Simulation summary

| crystal | symmetry | system | functional | result |
|---|---|---|---|---|
| SrPtAl2 | Cmcm | (001) face, outermost layer Al, subsurface SrPt | r2SCAN meta-GGA | outward relaxation of surface Al atoms relative to the slab center -0.21 Å |
| NbSn2 | Fddd | (011) face, outermost layer Sn, subsurface Nb, Sn, Sn and Nb | r2SCAN meta-GGA | outward relaxation of surface Sn atoms relative to the slab center -0.09 Å |
| Ca5AuZn2 | I4/mcm | (110) face, outermost layer half a plane of Ca2Au2, subsurface 2 Ca | r2SCAN meta-GGA | outward relaxation of surface Au atoms relative to the slab center -0.47 Å; outward relaxation of surface Ca atoms relative to the slab center 0.20 Å |
| Ba3Cu2As4 | C2/m | (001) face, outermost layer As, subsurface Ba | r2SCAN+rVV10 | outward relaxation of surface As atoms relative to the slab center -0.01 Å |
| BaAl4Sb2O12 | I4/m | (101) face, outermost layer Al, subsurface 2 O | r2SCAN meta-GGA | outward relaxation of surface Al atoms relative to the slab center -0.75 Å |
| LaRu2As2 | I4/mmm | (101) surface, ending in As over Ru | r2SCAN meta-GGA | outward relaxation of surface As atoms relative to the slab center 0.04 Å |
| CaZnO2 | Pna21 | (010) face, outermost layer O, subsurface CaZn, O, O and CaZnO | r2SCAN meta-GGA | outward relaxation of surface O atoms relative to the slab center -0.02 Å |
| antiperovskite Mg3SbN | - | (110) face, outermost layer half a plane of Mg, subsurface MgSbN | r2SCAN meta-GGA | outward relaxation of surface Mg atoms relative to the slab center -0.43 Å |
| BaGe5 | Imma | (001) face, outermost layer Ba, subsurface 2 Ge | r2SCAN meta-GGA | outward relaxation of surface Ba atoms relative to the slab center -0.28 Å |
| monoclinic Gd2MoO6 | - | (010) face, outermost layer 2 O, subsurface 2 O, 2 O and 3 Gd | r2SCAN meta-GGA | outward relaxation of surface O atoms relative to the slab center -0.18 Å |
| MnCo5Al4 | P4/mmm | (110) surface, ending in MnCo5Al4 over MnCo5Al4 | r2SCAN meta-GGA | outward relaxation of surface Co atoms relative to the slab center 0.02 Å; outward relaxation of surface Mn atoms relative to the slab center 0.00 Å; outward relaxation of surface Al atoms relative to the slab center 0.03 Å |
| Bi2GeO5 | Cmc21 | (310) face, outermost layer O, subsurface O | r2SCAN meta-GGA | outward relaxation of surface O atoms relative to the slab center -0.44 Å |
| BaNd2CoO5 | Immm | (011) face, outermost layer half a plane of Ba, subsurface O | r2SCAN+U | outward relaxation of surface Ba atoms relative to the slab center -0.31 Å |
| tetragonal Fe2B | - | (100) face, outermost layer half a plane of B, subsurface Fe | r2SCAN meta-GGA | outward relaxation of surface B atoms relative to the slab center -0.25 Å |
| BaAuSbTe3 | P21/m | (11-1) face, outermost layer Te, subsurface Ba | r2SCAN+rVV10 | outward relaxation of surface Te atoms relative to the slab center 0.09 Å |
| V3Al2C | P4132 | (100) face, outermost layer half a plane of VC, subsurface Al | r2SCAN meta-GGA | outward relaxation of surface V atoms relative to the slab center -0.28 Å; outward relaxation of surface C atoms relative to the slab center -0.74 Å |
| Ba3Zn2As4 | C2/m | (11-2) face, outermost layer Zn, subsurface As | r2SCAN+rVV10 | outward relaxation of surface Zn atoms relative to the slab center -0.44 Å |
| Er2Si2O7 | C2/m | (010) face, outermost layer Er, subsurface 2 O | r2SCAN meta-GGA | outward relaxation of surface Er atoms relative to the slab center -0.24 Å |
| Rb2Pt3US6 | Fmmm | (011) face, outermost layer 2 S, subsurface RbS | r2SCAN meta-GGA | outward relaxation of surface S atoms relative to the slab center -0.04 Å |
| VSiF6 | R-3 | (10-14) face, outermost layer F, subsurface F and VSiF2 | r2SCAN+U | outward relaxation of surface F atoms relative to the slab center -0.04 Å |
| Ag2ZnSnS4 | I-42m | (001) surface, ending in half a plane of Ag over 2 S | r2SCAN meta-GGA | outward relaxation of surface Ag atoms relative to the slab center -1.15 Å |
| HfZr2Si2 | P4/mbm | (201) surface, ending in Si over Zr | r2SCAN meta-GGA | outward relaxation of surface Si atoms relative to the slab center 0.00 Å |
| Ba5Hf4S13 | I4/mmm | (102) face, outermost layer BaS, subsurface HfS2 | r2SCAN+rVV10 | outward relaxation of surface Ba atoms relative to the slab center -0.41 Å; outward relaxation of surface S atoms relative to the slab center -0.34 Å |
| AlGeTe3 | P-31m | (0001) face, outermost layer 3 Te, subsurface Ge | r2SCAN+rVV10 | outward relaxation of surface Te atoms relative to the slab center -0.01 Å |
| YAuSn | P63mc | (10-10) face, outermost layer half a plane of Y, subsurface AuSn | r2SCAN meta-GGA | outward relaxation of surface Y atoms relative to the slab center -0.56 Å |
| Bi2Ir2O7 | Fd-3m | (110) face, outermost layer half a plane of BiIr, subsurface 2 O | r2SCAN meta-GGA | outward relaxation of surface Bi atoms relative to the slab center 0.05 Å; outward relaxation of surface Ir atoms relative to the slab center -0.54 Å |
| Zn4SeS3 | R3m | (11-20) face, outermost layer Zn4SeS3, subsurface Zn4SeS3 | r2SCAN meta-GGA | outward relaxation of surface Se atoms relative to the slab center 0.37 Å; outward relaxation of surface S atoms relative to the slab center 0.05 Å |
| BaSrSiS4 | P21/m | (10-1) face, outermost layer Sr, subsurface S | r2SCAN+rVV10 | outward relaxation of surface Sr atoms relative to the slab center -0.27 Å |
| Sc2NiSi2 | C2/m | (20-1) face, outermost layer Sc, subsurface ScSi | r2SCAN meta-GGA | outward relaxation of surface Sc atoms relative to the slab center -0.16 Å |
| Heusler Pd2MnGe | - | (111) face, outermost layer half a plane of Ge, subsurface Pd | r2SCAN meta-GGA | outward relaxation of surface Ge atoms relative to the slab center -0.23 Å |
| SiB6 | R-3m | (10-11) surface, ending in Si over B | r2SCAN meta-GGA | outward relaxation of surface Si atoms relative to the slab center -0.29 Å |
| Hg5TeSe4 | P3m1 | (11-20) surface, ending in Hg5TeSe4 over Hg5TeSe4 | r2SCAN+rVV10 | outward relaxation of surface Te atoms relative to the slab center 0.48 Å; outward relaxation of surface Se atoms relative to the slab center 0.09 Å |